DFT results

[CCSD(T)//ωB97X-D3(BJ)] the gas-phase dissociative ionization e⁻ + Ag(PF3) → Ag⁺ + PF3 + 2 e⁻ (remark: not checked against measurements): thermochemical threshold energy at 0 K = 7.60 eV
[HSE06] rocksalt zirconium mononitride, r2SCAN-optimized geometry: mean Fermi velocity = 12.2 ×10⁵ m/s
[rev-vdW-DF2] (100) facet of TiN, N/Ti-terminated, with adsorbed CH3C, slab area 1.07 × 10⁻¹⁴ cm² per cell: work function (11.2 per nm²) = 3.24 eV, mean Bader charge per adsorbate (11.2 per nm²) = -0.19 e
[DD-PBE0] an O vacancy holding one H in amorphous InGaZnO4 (cooled at 270 K/ps), 23 sampled sites that can trap electrons, Fermi level at the conduction band minimum (remark: a learned potential made the glass; not checked against measurements): share of sites whose stable charge is +1 = 74 %, share of sites whose stable charge is -1 = 26 %
[transition-state theory with Eckart tunneling on r²SCAN-D4//ωB97X-D3(BJ)] gas-phase abstraction reaction of H atoms with SiH3I to give SiH3 and HI: log10 of the rate constant in cm³ molecule⁻¹ s⁻¹ (100 °C, high-pressure limit) = -9.8, log10 of the rate constant in cm³ molecule⁻¹ s⁻¹ (200 °C, high-pressure limit) = -9.7, log10 of the rate constant in cm³ molecule⁻¹ s⁻¹ (300 °C, high-pressure limit) = -9.7, log10 of the rate constant in cm³ molecule⁻¹ s⁻¹ (400 °C, high-pressure limit) = -9.6
[optB88-vdW//r²SCAN+rVV10] Si(100) (2×1) reconstructed surface with every dimer atom capped by one H, reaction Si-H* + HfCpCl3 → Si-Cl* + HfH(C5H5)Cl2 (HfCpCl3 = trichloro(cyclopentadienyl)hafnium), 1.18 nm² of surface per supercell (remark: not checked against measurements): reaction energy (from the separated reactants to the adsorbed products) = 0.31 eV, reaction energy (from the separated reactants to the separated products) = 0.99 eV, desorption energy of the gaseous product = 0.68 eV
[RPBE//r²SCAN+rVV10] pristine Ru(0001), reaction C2H5O* + H2O → EtOH + OH* at a full inhibitor layer of ethanol (bound by EtOH → C2H5O* + ½ H2; 5.7 per nm²), 1.57 nm² of surface per supercell (remark: r2SCAN+rVV10 missed its lab check on layers' densities and losses; a barrierless path may exist): transition-state energy (relative to the separated reactants) = 0.42 eV
[r²SCAN] Hf0.5Zr0.5O2 (Pca2₁) doped with Ce at 6.25% of the cation sublattice, (001) film, biaxial strain ε = -1%, one Hf15Zr15Ce2O64 quasirandom cell, lowest-lying unconstrained +P to −P path found, 32 f.u. (remark: not checked against measurements): switching barrier = 36.6 meV per formula unit
[HSE06 band edges on the r²SCAN+rVV10 line-up] w-Al0.67Sc0.33N(0001) capacitor (Pt(111) electrodes, shorted, V = 0), 8 cation planes thick, ordered alloy with zigzag chains of the rarer cation, fcc Pt strained to fit the film, abrupt single-domain model, with 1/3 N added for each outermost cation at its top interface, polarized toward the top interface (remark: this method missed its lab check): electron barrier (interface that the polarization points away from) = 2.16 eV, electron barrier (interface that the polarization points toward) = 2.52 eV, hole barrier (interface that the polarization points away from) = 2.06 eV, hole barrier (interface that the polarization points toward) = 1.70 eV
[r²SCAN ΔSCF on r²SCAN+rVV10 geometries] amorphous SiO2 with 4.1 Si-CH3 per nm², O atom (bonded to C and Si of the surface) of reacted atomic O (turned into CH3O (with CH3 from the slab, on Si)), coverage 0.69 per nm² (remark: its lab check passed, but had no case like this; one small patch, and a learned potential made the glass; other products may be lower): core-level O 1s binding energy (from the vacuum level of the adsorbate-free surface, calibrated to one measured line) = 537.27 eV, core-level O 1s binding-energy shift (relative to the substrate's own line) = -0.07 eV, initial-state part of the O 1s shift (relative to the substrate's own line) = -0.29 eV, final-state (screening) part of the O 1s shift (relative to the substrate's own line) = 0.22 eV
[RPBE//rev-vdW-DF2] Co(Me-amd)2 adsorbed on Si-terminated CoSi2(111), Me-amd: N,N'-dimethylacetamidinate (remark: the same calculation in rev-vdW-DF2 missed its lab check): adsorption energy (negative if bound) = -1.79 eV, formation energy (against Co(s), CH4(g), NH3(g) and H2(g)) = 10.46 eV
[r²SCAN] cubic CoSi (cobalt monosilicide) (P2_13), O bound to the Si vacancy, O coordinated by 1 Si and 3 Co: shortest O-Si distance = 1.71 Å, shortest O-Co distance = 1.86 Å, distance of O from the nearest ideal Si site (a vacated one) = 1.13 Å
[r²SCAN] wurtzite beryllia (P6_3mc), substitutional Zn on the Be site, q = -2: displacement of Zn from the lattice site = 0.15 Å
[LC-ωPBE-D3(BJ)/SMD//B3LYP-D4] breaking of the silicon-silicon bond in Si(SiH3)3-SiH3 (a molecular model of silicon) by the HF2⁻ ion in water, 3 additional explicit waters, etchant concentration 1 mol/L, associative mechanism, alternative to the lowest-energy path located (remark: this method missed its lab check): Gibbs energy barrier at 25 °C (largest rise from the reactants or any minimum reached first) = 151.6 kJ/mol
[r²SCAN+rVV10] amorphous silicon nitride with excess silicon and 13 at.% incorporated H (SiN:H, simulated as Si52N56H16), reaction Si-H + H2O → Si-OH + H2 of one molecule with one Si-H bond, at one 1.48 Å bond picked as typical, with the attacked Si bonded to 1 H, 2 N and 1 Si, and the leaving H to 1 Si, at the transition state (remark: the glass is a bond-switching model): imaginary wavenumber with the rest of the glass held still = 1134 cm-1, distance from the attacked Si to the leaving H = 1.75 Å, distance from the attacked Si to the molecule's O = 1.84 Å, distance from the molecule's O to the transferred H = 1.25 Å, distance from the leaving H to the transferred H = 0.97 Å
[r²SCAN+rVV10] pristine Cu(111), reaction HfCp(OMe)3 → Hf(OMe)3* + C5H5* (HfCp(OMe)3 = (cyclopentadienyl)trimethoxohafnium), 0.88 nm² of surface per supercell (remark: crowded by its periodic images): Bader charge of the reacting Hf atom at the transition state = 2.37 e
[ωB97M-V/C-PCM//B3LYP-D4] the aqueous oxidation of the Ge-H bond of GeH(GeH3)F-H (a cluster model of germanium) by peracetic acid, 3 further explicit waters, etchant at 1 mol/L, multistep oxidation (remark: this method missed its lab check; probably too high, as this functional overestimates saddles with a long O-O bond): Gibbs energy of the second transition state relative to the separated reactants (Ge-O forms, H-O forms, Ge-H breaks and O-O breaks, 25 °C) = 135.5 kJ/mol
[HSE06-D3//r²SCAN+rVV10] F adsorbed on Ge(111):H, one H per top Ge atom, coverage 0.80 per nm², reacted: HF (with H from the surface, unbound) (remark: not checked against measurements; other products may be lower): reactive adsorption energy from the gas (negative if exothermic) = -2.96 eV
[harmonic transition-state theory on RPBE//rev-vdW-DF2] reaction SiOH* → OH* + Si* on Ru/Si-terminated CsCl-type RuSi(110) (remark: no saddle was found on the path): log10 of the forward rate constant in s⁻¹ (200 °C) = -2.6, log10 of the forward rate constant in s⁻¹ (300 °C) = 0.2, log10 of the forward rate constant in s⁻¹ (400 °C) = 2.1, log10 of the backward rate constant in s⁻¹ (300 °C, per site at unit coverages) = 9.9
[r²SCAN+rVV10] HfCp2Me2 adsorbed on amorphous Al2O3 with 7.2 OH per nm², adsorbed without dissociation, 0.90/nm² (remark: one small patch, and a learned potential made the glass; the surface is metastable, as it has a lower form): shortest nonbonded distance from adsorbate H to surface H = 1.89 Å, largest change in Hf-C bond length on adsorption = -0.017 Å
[r²SCAN+rVV10 with HSE06 band edges] 2H-MoS2 (P63/mmc), interstitial Ti (remark: a lower state may be missing): lowest stable charge = 0.00 e
[ωB97M-V//ωB97X-D3(BJ)] gaseous Ni(O)H, name: hydridooxonickel (remark: not checked against measurements; a ground state's spin is unsure): vertical ionization energy = 10.86 eV, adiabatic ionization energy (the cation is rearranged) = 6.34 eV, vertical electron affinity = 2.56 eV, adiabatic electron affinity = 2.67 eV
[a collision-limit estimate on ωB97M-V//PBE0-D3(BJ)] the gas-phase reaction TaCl4(OMe) → TaCl4 + OMe (remark: not checked against measurements; unsure, as CCSD(T) disagrees): log10 of an upper bound on the high-pressure rate constant in s⁻¹ (200 °C) = -22.4, log10 of an upper bound on the high-pressure rate constant in s⁻¹ (300 °C) = -15.2, log10 of an upper bound on the high-pressure rate constant in s⁻¹ (400 °C) = -10.2
[PBEsol on r²SCAN+rVV10 geometries] Mo substituting for Nb at a (11-20)-oriented 180° domain wall in R3c LiNbO3, Y wall, defect charge +1, fractional position (0, 0, 0) in the non-polar parent's rhombohedral cell, areal density one defect per 82 Å² (remark: not checked against measurements; uncorrected for its images' field, which can attract the wall): barrier for the wall to step through the defect (easier direction) = 0.209 eV, barrier for the wall to step through the defect (harder direction) = 0.210 eV, highest overall climb for the wall to pass the defect (easier direction) = 0.230 eV, highest overall climb for the wall to pass the defect (harder direction) = 0.231 eV